Computed values

crystal	space group	case	method	remark	result
TaC	Fm-3m	interstitial Ni	optB86b-vdW on r2SCAN geometries	not checked against measurements	solution energy (against bulk Ni) 4.64 eV
organosilicate glass (SiCOH) with 25% of its bridges as Si-CH2-Si (Si32C16O48H32 model)	-	one CO molecule, lowest-energy site in one cell, centered 2.8 Å from the nearest atom of the pristine glass, shortest contact O–H 2.82 Å	r2SCAN+rVV10	not checked against measurements; the glass is a bond-switching model	solution energy (from the free gas, negative if bound) -0.27 eV; zero-point correction to the solution energy 0.02 eV
added Rh atom in a-SiCN:H (H content 39 at.%)	-	net charge -1, Fermi energy at midgap, cell average over ground-state sites	r2SCAN	not checked against measurements; the glass is a bond-switching model	solution energy (against bulk Rh) 1.59 eV; solution energy (against a free Rh atom) -3.81 eV
added Sn atom in a-Ru50Ta50	-	relaxed from the largest voids, site-averaged	r2SCAN	not checked against measurements; a learned potential made the glass	solution energy (against bulk Sn) 0.43 eV
amorphous SiO2 structure of typical density obtained via bond-switching moves	-	one CO molecule, lowest-energy site in one cell, centered 3.27 Å from the nearest atom of the pristine glass, shortest contact C–O 3.09 Å	rev-vdW-DF2 on r2SCAN+rVV10 geometries	not checked against measurements; the glass is a bond-switching model	solution energy (from the free gas, negative if bound) -0.31 eV
ZrN	Fm-3m	V_Zr–C complex, C-N coordination number 1, off-lattice host N, incl. vacancy formation, μ_C from diamond, μ_Zr from the pure element	RPBE on rescaled r2SCAN geometries	not checked against measurements	solution energy (without zero-point energy) 5.32 eV
ZrB2	P6/mmm	Co on B's site, rich limits set by the pure elements or spontaneous vacancies, ignoring other compounds	RPBE on r2SCAN geometries	not checked against measurements; may not be converged with the cell's size	solution energy (Zr-rich, Co from bulk Co) 1.32 eV; solution energy (B-rich, Co from bulk Co) 2.81 eV
TiSi	Pnma	C(i), most favorable position, C surrounded by 2 Si and 4 Ti atoms, supplied by CH4 decomposition with H2 evolution	r2SCAN	not checked against measurements	solution energy (without zero-point energy) 3.00 eV; solution energy (with zero-point energy) 2.44 eV
added Mo atom in a-W39Si23N38	-	relaxed from the largest voids, site-averaged	r2SCAN	not checked against measurements; a learned potential made the glass; the glass settled further at some sites	solution energy (against bulk Mo) 0.09 eV
Si32P4O74 model of phosphosilicate glass with one phosphorus atom per eight silicon atoms	-	one Xe atom, lowest-energy site in one cell, centered 3 Å from the nearest atom of the pristine glass, shortest contact Xe–O 3.21 Å	r2SCAN on r2SCAN+rVV10 geometries	not checked against measurements; the glass is a bond-switching model	solution energy (from the free gas, negative if bound) 0.19 eV
W	Pm-3n	interstitial Co	optB86b-vdW on r2SCAN geometries	not checked against measurements	solution energy (against bulk Co) 4.44 eV
Ni3Al	Pm-3m	V_Al–F complex, F coordination: 1 Al + 2 Ni, one Ni shifted from Ni site to Al site, includes vacancy creation, reference states: gaseous F2 for F, pure element for removed Al	r2SCAN	not checked against measurements; run without spin, though r2SCAN would give the crystal moments	solution energy (without zero-point energy) 2.18 eV; solution energy (with zero-point energy) 2.19 eV
TiSi2	Fddd	interstitial B, most stable site, B next to 4 Si and 2 Ti, B taken from B2H6 with release of H2	RPBE on rescaled r2SCAN geometries	not checked against measurements	solution energy (without zero-point energy) 0.81 eV; solution energy (with zero-point energy from r2SCAN) 0.48 eV
FSG dielectric (SiOF) with [F] = 7 at.% (Si36F8O68)	-	one N2 molecule, lowest-energy site in one cell, centered 3.06 Å from the nearest atom of the pristine glass, shortest contact N–F 3.04 Å	r2SCAN+rVV10	not checked against measurements; the glass is a bond-switching model	solution energy (from the free gas, negative if bound) -0.28 eV; zero-point correction to the solution energy 0.02 eV
Ta	P4_2/mnm	Cu(Ta), most stable of the symmetry-inequivalent sites	RPBE on r2SCAN geometries	not checked against measurements	solution energy (against bulk Cu) 0.28 eV
Ta5N6	P6_3/mcm	Al(N)	optB86b-vdW on r2SCAN geometries	not checked against measurements	solution energy (against bulk Al and N2) 2.88 eV
RuAl	Pm-3m	F trapped at a vacancy of Ru, F next to 2 Al and 2 Ru, including the vacancy's formation, F taken from HF with release of H2, removed Ru referred to the pure element	RPBE on rescaled r2SCAN geometries	not checked against measurements	solution energy (without zero-point energy) 2.73 eV; solution energy (with zero-point energy from r2SCAN) 2.66 eV
TiAlN2	I41/amd	Ru on Ti's site, an ordered alloy	PBEsol on r2SCAN geometries	not checked against measurements	solution energy (against bulk Ru and bulk Ti) 4.18 eV
Ru	P6_3/mmc	H(i), H absorbed from H2 gas into its preferred site, coordinated to 6 Ru	r2SCAN	-	solution energy (without zero-point energy) 0.30 eV; solution energy (with zero-point energy) 0.34 eV
an extra La atom in amorphous InGaZnO4	-	charge +3, Fermi level at mid-gap, mean over cells' lowest sites	DD-PBE0 on r2SCAN geometries	not checked against measurements; a learned potential made the glass	solution energy (against a free La atom) -12.69 eV
extra La atom in hydrogenated amorphous silicon carbide (SiC:H) with 42% H	-	net charge +3, Fermi energy at midgap, cell average over ground-state sites	r2SCAN+rVV10 on r2SCAN geometries	not checked against measurements; the glass is a bond-switching model	solution energy (against bulk La) 2.88 eV; solution energy (against a free La atom) -1.34 eV
isolated Zn atom dissolved in low-density a-SiO2	-	charge state q = 0, lowest-energy site per supercell, averaged over supercells	HSE06 on r2SCAN geometries	not checked against measurements; the glass is a bond-switching model	solution energy (against a free Zn atom) 0.00 eV
ScAl	Pm-3m	O(i), most favorable position, O surrounded by 2 Al and 4 Sc atoms, with respect to O in gaseous O2	PBEsol on rescaled r2SCAN geometries	not checked against measurements	solution energy (without zero-point energy) -4.75 eV; solution energy (with zero-point energy from r2SCAN) -4.73 eV
organosilicate glass (SiCOH) with CH3/Si = 2/3 (Si27C18O45H54 model)	-	one Ar atom, lowest-energy site in one cell, centered 2.71 Å from the nearest atom of the pristine glass, shortest contact Ar–H 2.83 Å	PBE0-D3(BJ) on r2SCAN+rVV10 geometries	not checked against measurements; the glass is a bond-switching model	solution energy (from the free gas, negative if bound) -0.12 eV